Ti diffusion in bulk fcc Cu
functional: DFT-PBEsol
remark: the same calculation in r2SCAN missed its lab check
diffusion activation energy Q, including any defect formation: 1.97 eV

diamond (carbon), V_{C}–Si_{C} center, charge +1, spin 1/2, about C2h symmetry, nucleus: C with 3 C at 1.52 to 1.54 Å and 1 Si at 1.98 Å, with the most spin, mean of 2 alike
functional: r2SCAN on HSE06 geometries
remark: in a test radical the isotropic part was over 25% off the all-electron value
isotropic HFCC for ¹³C: 70.6 MHz
dipolar part of the ¹³C hyperfine interaction, (A∥ − A_iso)/2: 20.8 MHz

reaction MoCp(CO)2(NO)* → Mo(cyclo[CCHCHCHCH])(CO)2(NO)* + H* on Mo(110) precovered with 9.1 NH per nm², surface cell area 1.75 nm²
functional: harmonic transition-state theory on rev-vdW-DF2
remark: this method missed its lab check on clean surfaces' barriers; the layer has a lower arrangement that the search missed; the barrier may be too high, as the path starts above the reactants' lowest state; may be too fast, as any rise to the separated fragments isn't counted
log10(k1/s⁻¹), forward step, T = 200 °C: -7.7
log10(k1/s⁻¹), forward step, T = 300 °C: -4.0
log10(k1/s⁻¹), forward step, T = 400 °C: -1.4
common logarithm of the reaction probability per surface collision from the gas phase at 300 °C, layer blocking not included: 0.0

monocation [Bi(C2H3O2)(OH)(H2O)4]⁺ in water solution, pentagonal pyramidal, singlet, ligand bound by 1 carboxyl O; ligand, in any protonation state: acetate
functional: ωB97M-V/SMD//B3LYP-D4 with no outer waters
Bi IAO atomic charge: 1.77 e
q_IAO(OAc): -0.63 e
average intrinsic atomic orbital (IAO) charge per coordinated water molecule: 0.10 e
hydroxide ligand IAO charge: -0.54 e
most positive H atomic charge (IAO): 0.430 e

aqueous cleavage of the Si-As bond of SiH2(OH)-AsH2 (a cluster model of arsenic-doped silicon) by HF with H3O⁺, with 3 extra water molecules treated explicitly, 1 mol L⁻¹ preassembled etchant, via an associative pathway
functional: PBE0-D3(BJ)/SMD//B3LYP-D4
remark: this method missed its lab check; the change with temperature is unreliable
log₁₀(k_TST/s⁻¹) per bond (80 °C, [preassociated etchant] = 1 M): 3.6

self-supporting (110) sphalerite-type GaN film (F-43m) containing 10 cation layers, 3 H2O adsorbed per side per 57 Å², (2×2) surface unit cell, indices of the 4.5 × 4.5 × 4.5 Å bulk cell
functional: r2SCAN on r2SCAN+rVV10 geometries
remark: not checked against measurements; sensitive to the arrangement of H
absolute vacuum-level difference between the two surfaces: 0.00 eV

V_Al near the interfaces of SiO2 on polar-terminated Al0.25Ga0.75N, 5.9 Å into the Al0.25Ga0.75N from interface 1, the metal face, (0001), of Al0.25Ga0.75N against SiO2, at a site bonded to 4 N, Fermi level at the VBM of Al0.25Ga0.75N, against fcc Al
functional: hybrid DFT (HSE06)
remark: one site in one model; the defect moves or rebonds away from this site; not converged with the cell's size; an unsure charge correction; a hybrid's energy for a metal is a doubtful reference; not checked against measurements
formation energy (q = +3): 6.41 eV

amorphous As2Se3, one CH4 molecule, at one cell's bottleneck, centred 2.2 Å from the nearest atom of the undisturbed glass, closest contact H to As 2.57 Å
functional: r2SCAN+rVV10
remark: a learned potential made the glass; one of the path's saddles is unconfirmed, so the barrier may be too low; a lower path may be missing
jump distance: 4.1 Å
largest shift in position of a glass atom from before to after the hop: 0.7 Å
single-hop migration barrier from the shallower site (coarser settings): 0.43 eV
ΔE‡ for that one hop from the deeper to the shallower site (coarser settings): 0.71 eV

α-cristobalite SiO2(101) with a single-silanol surface concentration of 4.9 × 10¹⁴ cm⁻², reaction O-WF5* + MeNH2 → O-WF4(NHMe)* + HF (co-reactant's ligand exchange; following O-H* + WF6 → O-WF5* + HF; the grafted W is bonded to one O of the surface), 1.63 nm² supercell
functional: rev-vdW-DF2//r2SCAN+rVV10
remark: r2SCAN+rVV10 missed its lab check on barriers; a higher saddle may lie on the way
energy barrier relative to the adsorbed reactants: 0.94 eV
TS energy relative to isolated reactants: 0.01 eV
reverse activation energy from an intermediate: 0.88 eV
overall barrier Eb (biggest climb from any state to a downstream state, up to and including desorption): 0.94 eV

2H-phase MoS2 (P63/mmc) with 4.17% Tc-for-Mo substitution (dopant concentration 7.7×10²⁰ cm⁻³), bulk, supercell with neutral dopants, fixed undoped r2SCAN+rVV10 lattice, Wyckoff site symmetry mm2, spin-orbit coupling omitted
functional: r2SCAN on r2SCAN+rVV10 geometries
remark: not checked against measurements; another form is close in energy, and other methods may prefer it
spin magnetic moment per dopant atom: 0.99 μ_B
local magnetic moment of Tc: 0.46 μ_B
spin moment on the atoms adjacent to Tc: 0.09 μ_B

gaseous Mo(cod), name: (1,5-cyclooctadiene)molybdenum
functional: G0W0@ωB97X-D3(BJ)//ωB97X-D3(BJ)
remark: not checked against measurements
IE of occupied level 13, numbered from the top with degenerate levels merged: 14.0 eV
IE of occupied level 14, numbered from the top with degenerate levels merged: 14.4 eV
IE of occupied level 15, numbered from the top with degenerate levels merged: 14.9 eV
IE of occupied level 16, numbered from the top with degenerate levels merged: 15.8 eV
IE of occupied level 17, numbered from the top with degenerate levels merged: 16.4 eV
IE of occupied level 18, numbered from the top with degenerate levels merged: 17.4 eV

gaseous CHFCl, name: chlorofluoromethyl radical
functional: binary-encounter-Bethe (BEB) theory on G0W0 levels//ωB97X-D3(BJ)
remark: this method missed its lab check
total electron-impact ionization cross section at the peak: 6.53 Å²

bixbyite diindium trioxide (Ia-3), Zn_{In}–Ti_{In} center, +1 charge state, spin-1/2, at In sites with 6 and 6 O neighbors at average distances of 2.19 and 2.19 Å respectively, near-C1 symmetry
functional: r2SCAN on HSE06 geometries
remark: a lower, rearranged state exists
total spin population on the In atoms: -0.03 electrons
total spin population on the O atoms: 1.02 electrons
total spin population on the Ti atoms: 0.00 electrons
total spin population on the Zn atoms: 0.01 electrons

CH2CCHCC* → CH2CCH* + C2* on the Al/Cu-terminated η2-CuAl(001) surface, indexed with b < c < a
functional: harmonic transition-state theory on rev-vdW-DF2
remark: this method missed its lab check on barriers; the surface itself rearranges
log10(k1/s⁻¹), forward step, T = 200 °C: -5.4
log10(k1/s⁻¹), forward step, T = 300 °C: -2.3
log10(k1/s⁻¹), forward step, T = 400 °C: 0.0
log10 of the reverse rate constant in s⁻¹ at 300 °C, per site at unit coverages: 3.7

anatase-phase TiO2 in which 1 La and 1 P replace Ti atoms in a cell of 16 formula units, stress-free P1 structure, lowest-energy arrangement identified
functional: r2SCAN+rVV10
remark: not checked against measurements
proportion of the valence band edge derived from oxygen states: 0.96
Ti weight at the conduction band minimum (CBM): 0.96

hexagonal titanium (Ti) (P63/mmc), self-supporting film (orientation (0001), thickness 3.94 nm), conduction along [11-20] at 300 K, 17 atomic planes thick
functional: PBEsol on rescaled r2SCAN geometries
remark: not checked against measurements; functionals differ widely on its moments
width-normalised ballistic conductance for a chemical potential shift of -0.2 eV: 32.9 G₀/nm
width-normalised ballistic conductance for a chemical potential shift of -0.1 eV: 33.9 G₀/nm
width-normalised ballistic conductance for a chemical potential shift of +0.1 eV: 42.2 G₀/nm
width-normalised ballistic conductance for a chemical potential shift of +0.2 eV: 53.6 G₀/nm